the gas-phase insertion BCl3 + GeH2 → BCl2GeH2Cl / PW6B95-D3(BJ)//ωB97X-D3(BJ) / reaction enthalpy at 298 K: -142.2 kJ/mol
N on O's site near the interface of amorphous Al2O3 on amorphous InGaZn4O7, 2.2 Å into the amorphous InGaZn4O7 from interface 1 / HISS (remark: one site in one model; shallow levels aren't counted; includes a wider rearrangement of the stack; a more oxidized form may be more stable) / stable charge with the Fermi level at the VBM of amorphous InGaZn4O7: 5 e / stable charge with the Fermi level at the CBM of amorphous InGaZn4O7: -1 e
initially bare ZrN(100), after adsorbing 2.4 Br per nm², removal of one surface atom as ZrBr(g), 0.84 nm² cell / RPBE//r2SCAN+rVV10 (remark: not checked against measurements; an upper bound) / removal energy (at the easiest site found, with any ligands taken from the surface): 7.44 eV
Rh atom inserted into amorphous Na$_{2}$Si$_{2}$O$_{5}$, lowest-energy site per supercell, averaged over supercells / PBEsol on r2SCAN geometries (remark: not checked against measurements; a learned potential made the glass; an electronic state is unsure; inside a band) / transition level above valence band (+3/+2): -0.19 eV
WSi$_{2}$ (I4/mmm), off-center C on W's site / PBEsol + defect scattering theory (remark: not checked against measurements; only the initial slope, as a whole at.% may add far less) / residual resistivity in the dilute limit (averaged over directions): 145 μΩ cm per at.%
amorphous indium-zinc oxide (1:1 In:Zn), O atom (bonded to 2 In and 2 Zn; 2.82 Å from the defect) at interstitial H (charge -1; as H on metal; nearest metals Zn at 1.7 Å, Zn at 1.8 Å, Zn at 2.8 Å, Zn at 3.1 Å and In at 3.5 Å) / r2SCAN (remark: not checked against measurements; a learned potential made the glass; usually not the lowest form at this charge; without the cell's charged background, about 0.2 eV higher per unit of positive charge; with the core hole its sign may differ) / initial-state O 1s binding-energy shift (relative to its element's mean in the defect-free film): 0.27 eV / initial-state O 1s binding-energy shift (relative to the same atom without the defect): -0.14 eV
Rh atom inserted into amorphous Al$_{2}$SiO$_{5}$, charge state q = -1, lowest-energy site per supercell, averaged over supercells / r2SCAN (remark: a learned potential made the glass) / Bader charge of Rh: -0.66 e / net spin moment: 0.0 μB
hydrogenated amorphous silicon carbonitride (SiCN:H) with 21% H (modelled as Si46N32C26H28), reaction Si-N + H2 → Si-H + H-N of one molecule with one Si-N bond, at one 1.94 Å bond picked for a low transition state, with the attacked Si bonded to 2 N and 2 C, and the leaving N to 3 Si at angles of 103° and 144° to the bond / r2SCAN+rVV10 (remark: this method missed its lab check on reaction energies; the glass is a bond-switching model; this glass's gap and easiest reactions may be those of defects) / free energy of reaction (each gas at 1 bar, 25 °C): 0.01 eV / free energy of reaction (each gas at 1 bar, 400 °C): 0.53 eV / free energy of reaction (each gas at 1 bar, 900 °C): 1.24 eV
SiH$_{3}$Cl* → SiH$_{3}$* + Cl* step on Si-terminated CoSi$_{2}$(111) at a 1,4-diisopropyl-1,4-diazabutadiene (iPr-dad) precoverage of 0.7 nm⁻², 1.49 nm² cell, iPr-dad: 1,4-diisopropyl-1,4-diazabutadiene / harmonic transition-state theory on r2SCAN+rVV10//rev-vdW-DF2 (remark: the same calculation in rev-vdW-DF2 missed its lab check on clean surfaces' barriers) / log10 of the forward rate constant in s⁻¹ (200 °C): 2.4 / log10 of the forward rate constant in s⁻¹ (300 °C): 4.0 / log10 of the forward rate constant in s⁻¹ (400 °C): 5.1 / log10 of the backward rate constant in s⁻¹ (300 °C, per site at unit coverages): -4.3 / log10 of the reaction probability per collision from the gas (300 °C, if the layer doesn't block it): -7.9
Nb diffusion along the Σ7 (21-30)[0001] symmetric tilt grain boundary in hcp Ru / PBEsol (remark: the same calculation in r2SCAN missed its lab check) / energy of the substitutional Nb above the most stable state of Nb there: 0.00 eV / energy of the pair of substitutional Nb and a vacancy on Ru sites above the most stable state of Nb there: 1.35 eV / energy of the Nb interstitial or interstitialcy above the most stable state of Nb there: 1.18 eV
C substituting for O, with H added, near the a-SiO$_{2}$/a-InGaZnO$_{4}$ interface, depth in a-SiO$_{2}$ = 1.2 Å, relative to interface 1 / HISS (remark: one site in one model; includes a wider rearrangement of the stack; an unsure charge correction; the passivant doesn't stay bonded at the defect; not checked against measurements) / binding energy (positive if bound) relative to a free H atom (Fermi level at mid-gap of amorphous InGaZnO4): 3.70 eV
a 2-atom Re cluster on Ta(110), lowest form found, unreacted with the surface / PBEsol (remark: the same calculation in r2SCAN+rVV10 missed its lab check) / binding energy per atom against isolated adatoms (positive if bound): 0.00 eV / energy to detach one atom as an isolated adatom: -0.01 eV / energy per atom relative to the bulk metal: 1.18 eV / binding energy per atom against free atoms (positive if bound): 7.61 eV
zinc-blende GaAs, N–H complex ($\mathrm{N_{As}}$–$\mathrm{H_{i}}$), charge 0, spin 1/2, about C3v symmetry, nucleus: As with 4 Ga at 2.43 to 2.45 Å, 2.43 Å from the atom with the most spin, mean of 3 alike / HSE06 (remark: the isotropic part lacks core polarization; in a test radical the isotropic part was over 25% off the all-electron value) / isotropic ⁷⁵As hyperfine coupling a: 68.5 MHz / axial ⁷⁵As hyperfine coupling b (A∥ = a + 2b): 14.3 MHz
aqueous conversion of [Pb(SO4)2(H2O)3]²⁻ (roughly square pyramidal, singlet, ligand bound by 2 sulfuryl O) to [Pb(SO4)2(H2O)2]²⁻ (seesaw, singlet, ligand bound by 2 sulfuryl O), balanced by liquid water; ligand, in any protonation state: sulfate / ωB97M-V/SMD//B3LYP-D4 with no outer waters (remark: not checked against measurements) / standard Gibbs energy change at 25 °C: -14.9 kJ/mol
rutile TiO2 (P42/mnm), Rh on Ti's site, charge +2, spin 3/2, about C2 symmetry / HSE06 (remark: the ground state is unsure) / net spin on all the O atoms: 1.76 electrons / net spin on all the Rh atoms: 1.31 electrons / net spin on all the Ti atoms: -0.07 electrons
alpha-GaN, Fe–Li complex ($\mathrm{Fe_{Ga}}$–$\mathrm{Li_{Ga}}$), charge +1, spin 3, about Cs symmetry, nucleus: Ga with 4 N at 1.93 to 1.96 Å, 3.2 Å from the atom with the most spin, mean of 2 alike, the higher in isotropic coupling's size of 2 such / HSE06 (remark: may be spin-contaminated) / quadrupole coupling eQVzz/h of ⁶⁹Ga: 12.0 MHz / field-gradient asymmetry η: 0.48 / net spin on the atom (in its Voronoi cell): 0.017 electrons / net s spin on the atom (in its PAW sphere): 0.005 electrons / net p spin on the atom (in its PAW sphere): 0.016 electrons / net d spin on the atom (in its PAW sphere): -0.001 electrons